First-principles data

formula & symmetry & system & theory & remark & result \\
\hline
Pt2Al3 & P-3m1 & - & r²SCAN-L & - & calculated band gap 0.00 eV \\
ordered SnSe$_{0.5}$Te$_{0.5}$ & Pmmn, No. 59 & - & PBEsol & - & ΔE$_{f}$ -0.31 eV/atom \\
LaYGaIn & F-43m & - & PBEsol & - & lowest optical-branch frequency at the BZ center (negative for an imaginary mode) 121.8 cm-1; electron-phonon coupling constant λ 0.288; 300 K electron mean free path 8.405 nm \\
CsBrF$_{2}$ & Pnnm, No. 58 & under 6 GPa & r²SCAN & - & calculated direct gap E$_{g}$,dir 3.866 eV \\
Y$_{3}$Sb$_{2}$S & P-3m1, No. 164 & - & MACE-MPA-0 (machine-learned potential) & - & Hill shear modulus 37.43 GPa; Hill-averaged Young's modulus 93.88 GPa; C$_{11}$ 107.1 GPa; C$_{12}$ 34.74 GPa; C$_{13}$ 48.13 GPa; C$_{33}$ 96.39 GPa \\
Ge6SiC & P3m1 & - & optB88-vdW & - & density of states within about 0.2 eV of the Fermi energy 0.068 states/eV per atom \\
Ta$_{2}$W$_{2}$Cu & I4/mmm, No. 139 & - & vdW-DF2 & - & lowest optical-branch frequency at the BZ center (negative for an imaginary mode) 91.70 cm-1 \\
BeCd$_{3}$Te$_{4}$ & Cm, No. 8 & - & PBEsol & - & compression modulus 44 GPa \\
MgTeO4 & I-4 & - & PBEsol & - & Hill shear modulus 5.49 GPa; Hill-averaged Young's modulus 13.95 GPa; C$_{11}$ 24.64 GPa; C$_{12}$ -0.94 GPa; C$_{13}$ 7.94 GPa \\
RbNaH2Cl4 & I422 & - & DD-RSH-CAM+SOC & - & calculated direct gap E$_{g}$,dir 8.371 eV \\
K$_{2}$SrI$_{4}$ & C2/m, No. 12 & - & HSE06 & - & m$_{e}$* 0.35 m_e \\
Cd4S3Se & P-4m2 & - & PBEsol & without LO-TO splitting & maximum zone-center phonon frequency (no LO-TO splitting) 282 cm-1 \\
LiNiAl$_{2}$ & Fm-3m, No. 225 & - & HSE06 & - & density of states within about 0.2 eV of the Fermi energy 0.199 states/eV per atom; mean carrier speed at the Fermi energy 11.68 10⁵ m/s \\
Sr$_{2}$CuInO$_{3}$S & P4/nmm, No. 129 & +1.6% (001) biaxial strain & HSE06 & - & lowest optical-branch frequency at the BZ center (negative for an imaginary mode) -71.13 cm-1 \\
Zr$_{6}$Cr$_{3}$Ir$_{2}$Pt & Cmmm, No. 65 & - & SevenNet-0 (machine-learned potential) & - & V/N 17.5 Å³/atom \\
Na$_{2}$ScSbS$_{4}$ & P2/m, No. 10 & - & HSE06 & - & ΔE$_{f}$ -1.31 eV/atom \\